Simulation summary

## silanol-terminated SiO2 (α-cristobalite, (101) face) with 4.9 single ≡Si–OH sites per nm², surface O atom (bonded to Si, and to Zr of the adsorbate; 0.3 Å below the adsorbate-free surface's top heavy atom) beside the adsorbed product of the step O-Zr(NMe2)3* + NH3 → O-Zr(NH2)(NMe2)2* + HNMe2 (earlier: Zr(NMe2)4 binds at O-H and loses NMe2 as HNMe2), adsorbed at an areal density of 0.61/nm²
r2SCAN ΔSCF on r2SCAN+rVV10 geometries results
remark: its lab check passed, but had no case like this; the product may have lower forms
core-level O 1s binding energy (from the vacuum level of the adsorbate-free surface, calibrated to one measured line): 536.28 eV
core-level O 1s binding-energy shift (relative to the substrate's own line): -1.69 eV
initial-state part of the O 1s shift (relative to the substrate's own line): -0.99 eV
final-state (screening) part of the O 1s shift (relative to the substrate's own line): -0.70 eV